Task: estimate the DFT-PBEsol result for YMnFeSi$_2$ (I$\bar{4}$m2, no. 119).
Answer: density of states N(E) averaged over approximately E$_F$ ± 0.2 eV 0.473 states/eV per atom, spin polarisation in the vicinity of the Fermi level -12.84 %, isotropic shear modulus μ (Hill approximation) 82.64 GPa, polycrystalline Young's modulus (Hill) 209.6 GPa, elastic stiffness coefficient c$_{11}$ 239.9 GPa and elastic stiffness coefficient c$_{12}$ 110.2 GPa

Task: estimate the MACE-MPA-0 (machine-learned potential) result for Ca2AgIn (Fm-3m).
Answer: isotropic shear modulus μ (Hill approximation) 16.16 GPa, polycrystalline Young's modulus (Hill) 41.30 GPa, elastic stiffness coefficient c$_{11}$ 42.72 GPa, elastic stiffness coefficient c$_{12}$ 25.03 GPa, elastic stiffness coefficient c$_{44}$ 24.18 GPa and polycrystalline Poisson's ratio ν (Hill average) 0.277

Q: What does DFT (LDA) give for Ti substituting for La in La2BiO2 (I4/mmm) (1 in 10)?
A: The substitution energy is 2.08 eV.

Q: What does vdW-DF3-opt1 give for a sheet of Hf3Zr2Se10 (C2/m) (1 layer)?
A: The E$_{vac}$ − E$_{CBM}$ is 5.23 eV.

Q: What does DFT-r2SCAN give for the (110) surface of YAlC (Cmcm) (13.0 Å film)?
A: The E$_{surf}$ is 2.17 J m⁻².

Q: What does r²SCAN+rVV10 give for Mn$_3$CdGe$_2$ (P6/mmm, no. 191)?
A: The V/N is 17.2 Å3/atom.

Task: estimate the DFT-r2SCAN result for a germanium atom occupying a gallium lattice site (next to 5 Ga, 1 Sn and 6 Ti) in Ti$_4$Ga$_5$Sn (P4/m, no. 83) (1 in 15).
Answer: density of states N(E) averaged over approximately E$_F$ ± 0.4 eV 0.484 states/eV per atom

Q: What does SevenNet-l3i5 (machine-learned potential) give for Ta3MoAsP3 (Amm2)?
A: The isotropic shear modulus μ (Hill approximation) is 102.9 GPa, the polycrystalline Young's modulus (Hill) is 265.4 GPa and the polycrystalline Poisson's ratio ν (Hill average) is 0.289.

Q: What does r²SCAN+D3(BJ) give for Hf$_3$Ta$_2$S$_2$Se$_8$ (Cm, no. 8)?
A: The V/N is 23.3 Å3/atom.

Q: What does DFT-r2SCAN give for Ti substituting for Zr in Zr2Pd9Zn (P4/mmm) (1 in 4)?
A: The substitution energy is 0.82 eV.

Task: estimate the DFT-PBEsol result for a lutetium atom occupying an yttrium lattice site in tetragonal yttrium dicarbide (I4/mmm, no. 139) (1 in 8).
Answer: substitution energy 0.18 eV

Task: estimate the DFT-r2SCAN result for ZrMoSi (Pnma, no. 62).
Answer: unit-cell edge length a 6.989 Å, b lattice parameter 3.525 Å and c lattice constant 8.219 Å

Q: What does DFT-PBEsol give for a silver atom occupying a rhodium lattice site in ScRhPtSn (I$\bar{4}$m2, no. 119) (1 in 8)?
A: The density of states N(E) averaged over approximately E$_F$ ± 0.4 eV is 0.511 states/eV per atom.

Task: estimate the DFT-HSE06 result for RhWO$_5$ (Pmma, no. 51).
Answer: density of states N(E) averaged over approximately E$_F$ ± 0.4 eV 0.091 states/eV per atom, spin polarisation in the vicinity of the Fermi level -66.91 % and maximum site-projected spin moment 0.581 μB

Q: What does PBEsol+D3(BJ) give for As substituting for S (site 2 of 4) in Mg3Zn3S4Te2 (P3m1) (1 in 12) (remark: doubtful)?
A: The total magnetization of the cell is 0.006 μB and the maximum site-projected spin moment is 0.001 μB.

Q: What does DFT-PBEsol give for a zinc atom occupying an aluminum lattice site in In$_2$GaAl$_2$As$_5$ (I$\bar{4}$m2, no. 119) (1 in 6) (remark: doubtful: it relaxed to a cell whose proportions differ from the given one's by over 8%)?
A: The substitution energy is 1.07 eV.

Q: What does DFT (LDA) give for the (001) surface of NiSbTe (P213) (9.4 Å film)?
A: The density of states N(E) averaged over approximately E$_F$ ± 0.2 eV is 0.477 states/eV per atom.

Task: estimate the r²SCAN+SOC result for a (110) slab of TaVW$_4$ (P4/mmm, no. 123) (6.7 Å film).
Answer: work function 4.88 eV

Q: What does DFT-PBEsol give for a (110) slab of Ba$_2$Ca$_3$Ag$_2$ (C2/m, no. 12) (12.6 Å film)?
A: The density of states N(E) averaged over approximately E$_F$ ± 0.2 eV is 0.944 states/eV per atom.

Q: What does r²SCAN+rVV10 give for Ta$_2$NbWCo$_2$ (Fmm2, no. 42)?
A: The V/N is 14.8 Å3/atom.

Q: What does DFT-r2SCAN give for Pt$_2$Ni$_3$ (I4/mmm, no. 139)?
A: The density of states N(E) averaged over approximately E$_F$ ± 0.2 eV is 1.141 states/eV per atom, the spin polarisation in the vicinity of the Fermi level is -69.16 % and the maximum site-projected spin moment is 0.869 μB.

Q: What does DFT-r2SCAN give for a neutral Ga vacancy (next to 8 Ga and 4 Mg) in MgZnGa6 (P4/mmm) (32-atom cell)?
A: The density of states N(E) averaged over approximately E$_F$ ± 0.4 eV is 0.362 states/eV per atom.

Task: estimate the HISS result for a (110) film of TiRh$_8$ (about 11 Å thick ({100} on the underlying cubic axes), with Pd for the outermost Rh).
Answer: work function 4.64 eV

Task: estimate the DFT (LDA) result for a (001) slab of HfPdAu$_2$ (Pmmn, no. 59) (20.0 Å film).
Answer: density of states N(E) averaged over approximately E$_F$ ± 0.2 eV 0.470 states/eV per atom